{"compound": "the gas-phase protolysis NbF5 + (CH3)2NNH2 → Nb(CH3N(CH3)NH)F4 + HF", "method": "transition-state theory with Eckart tunneling on r2SCAN-D4//ωB97X-D3(BJ)", "remark": "the same calculation in ωB97M-V missed its lab check on rates; the pair may be trapped as a complex", "log₁₀[k_∞(100 °C)/(cm³ molec⁻¹ s⁻¹)]": -14.1, "log₁₀[k_∞(200 °C)/(cm³ molec⁻¹ s⁻¹)]": -14.3, "log₁₀[k_∞(300 °C)/(cm³ molec⁻¹ s⁻¹)]": -14.4, "log₁₀[k_∞(400 °C)/(cm³ molec⁻¹ s⁻¹)]": -14.4}
{"compound": "clean amorphous HfO2 surface", "system": "reaction MoO2Cl2 → MoO2Cl* + Cl* (dissociative adsorption), in-plane supercell area of 1.19 nm²", "method": "r2SCAN+rVV10", "remark": "one patch of a glass that a learned potential made", "theoretical thin-slab E_g including surface states prior to reaction [eV]": 4.25, "theoretical band gap of the thin slab with adsorbed products (surface states included) [eV]": 2.90}
{"compound": "addition channel of the gas-phase MoO2F2 + CH3OH reaction leading to Mo(OHCH2O)(OH)F2", "method": "ωB97X-D3(BJ)", "r(H···C) in the product (cleaved bond) [angstrom]": 4.30, "BO_Mayer(H–C) of the broken bond in the product": 0.00, "H-O distance in the product (new bond) [angstrom]": 0.97, "H-O Mayer BO (bond formed, product)": 0.94, "C-O distance in the product (new bond) [angstrom]": 1.39, "C-O Mayer BO (bond formed, product)": 0.97}
{"compound": "Mo(110) with 8.0 F per nm² on its terrace", "system": "etch step *MoF4 + *F → MoF5(g) (the Mo is an adatom, and takes F from the terrace), 1.12 nm² cell", "method": "rev-vdW-DF2//r2SCAN+rVV10", "remark": "not checked against measurements; the open-shell product is less sure", "E_des of the product from its lowest-energy adsorbed state found [eV]": 3.45}
{"compound": "amorphous indium-gallium oxide (3:1 In:Ga)", "system": "Ga atom (neighbours O at 1.87, 1.89 and 1.89 Å; H at 1.53 Å; nearest metal In at 3.00 Å; 1.53 Å from the defect) at interstitial H (charge -1; as H on metal; nearest metals Ga at 1.5 Å, In at 2.3 Å, In at 2.5 Å, In at 3.3 Å and Ga at 3.4 Å)", "method": "r2SCAN ΔSCF", "remark": "not checked against measurements; a learned potential made the glass; usually not the lowest form at this charge; includes a lasting rearrangement of the glass; without the cell's charged background, about 0.2 eV higher per unit of positive charge", "ΔBE(Ga 2p) relative to the Ga mean in the defect-free film [eV]": -0.37}
{"compound": "gaseous ZnH(SiMe3)", "system": "name: hydrido(trimethylsilyl)zinc", "method": "binary-encounter-Bethe (BEB) theory on Hartree-Fock orbitals with an ωB97M-V threshold", "remark": "not checked against measurements", "total electron-impact ionization cross section at 10 eV [Å²]": 0.353, "total electron-impact ionization cross section at 12 eV [Å²]": 0.936, "total electron-impact ionization cross section at 15 eV [Å²]": 2.54, "total electron-impact ionization cross section at 20 eV [Å²]": 6.24, "total electron-impact ionization cross section at 30 eV [Å²]": 11.2, "total electron-impact ionization cross section at 50 eV [Å²]": 15.0}
{"compound": "3C-SiC", "space_group": "F-43m", "system": "Pb on Si's site, neutral", "method": "PBEsol", "remark": "from a small supercell, whose images affect the defect strongly", "Pb–C distance to the 4 nearest C neighbors [angstrom]": 2.14, "force constant k of the Pb–C stretch (4 nearest C atoms) [eV/Å²]": 11.6}
{"compound": "fcc Ir(111) / Mo-terminated A15 Mo3Si(001) junction", "system": "stack given from the bottom upwards, 15:4 matched surface cells, coherency strain up to 1.1%, azimuthal misorientation 14° between successive crystals' close-packed rows", "method": "PBEsol", "remark": "the same calculation in r2SCAN missed its lab check; an idealized interface", "W_ad of the Ir/Mo3Si interface with Ir below [J/m2]": 5.67}
{"compound": "dissociation of adsorbed CH2OH into CHOH* and H* on Si-terminated Mo3Si(110)", "method": "harmonic transition-state theory on rev-vdW-DF2", "remark": "this method missed its lab check on barriers", "log10 k_fwd (s⁻¹) at 200 °C": 4.7, "log10 k_fwd (s⁻¹) at 300 °C": 6.2, "log10 k_fwd (s⁻¹) at 400 °C": 7.3, "300 °C reverse rate constant per site at unit coverages, log10(k/s⁻¹)": 10.3}
{"compound": "aqueous-phase reaction of HF2⁻ with Si(SiH3)F2-SiH3 (Si cluster model) that breaks the Si-Si bond", "system": "with 3 extra explicit water molecules and 1 M etchant, via an associative route", "method": "ωB97M-V/SMD//B3LYP-D4", "remark": "this method missed its lab check; the vibrations don't confirm a saddle", "electronic energy of the first transition state (Si-F bond formation) relative to the separated reactants [kJ/mol]": -47.4}
{"compound": "copper (Cu)", "space_group": "Fm-3m, cubic", "system": "interstitial O paired with Ni substituting for Cu, 108-site cell, d_pair = 4.03 Å, 1 host neighbor in common, CN(O–Cu) = 6", "method": "r2SCAN", "relaxation volume change ΔV_rel on pairing [Å^3]": -0.2, "maximum host-atom displacement [angstrom]": 0.19, "partial charge on nickel from Bader analysis [e]": -0.06, "minimum Ni-Cu distance [angstrom]": 2.43, "offset Δr(Ni) from the lattice site [angstrom]": 0.05, "partial charge on oxygen from Bader analysis [e]": -1.14}
{"compound": "Langmuir–Hinshelwood step cyclo[CCHCH(O)CHCH](a) + O(a) → cyclo[CCCH(O)CHCH](a) + OH(a) over Ir(211)", "method": "optB88-vdW//rev-vdW-DF2", "remark": "the same calculation in rev-vdW-DF2 missed its lab check", "activation energy relative to the separately adsorbed reactants [eV]": 1.60}
{"compound": "silicon (Si)", "space_group": "Fd-3m, cubic", "system": "fully relaxed (111)[-1-12] shear deformation", "method": "r2SCAN", "strain energy at 21% shear strain [meV/atom]": 183.0}
{"compound": "the reaction CHCCHCHC* → CCHCHC* + CH* on Si-terminated C49-TiSi2(021) (axes a < c < b)", "method": "rev-vdW-DF2", "remark": "this method missed its lab check; the barrier may be too low, as DFT didn't follow the whole path", "activation barrier relative to the adsorbed reactant [eV]": 1.63}
{"compound": "amorphous indium-gallium oxide (1:1 In:Ga)", "system": "O atom (bonded to 3 In; 3.49 Å from the defect) at an O vacancy (charge +2; the missing O was bonded to 3 In; nearest metals In at 1.9 Å, In at 2.3 Å, In at 2.4 Å, In at 3.1 Å and Ga at 3.2 Å)", "method": "r2SCAN", "remark": "not checked against measurements; a learned potential made the glass; without the cell's charged background, about 0.2 eV higher per unit of positive charge; with the core hole its sign may differ", "initial-state oxygen 1s core-electron binding energy minus its mean value in the film without defects [eV]": -0.16, "initial-state chemical shift of the O 1s XPS binding energy from the same atom's defect-free value [eV]": 0.09}
{"compound": "polar orthorhombic HfO2 (space group 29) with cation-site Co at 3.12% and compensating O vacancies on 1.56% of the O sublattice", "system": "fully relaxed Hf31CoO63 supercell, one special quasi-random structure", "method": "r2SCAN+rVV10", "average Z*_Born(Co) [e]": 2.29, "average Z*_Born(Hf) [e]": 5.18, "average Z*_Born(O) [e]": -2.59}